Within PET-OMat-S (machine-learned potential), InAlAsSb (space group Pmm2) is found to have a mean atomic volume of 29.7 Å^3/atom.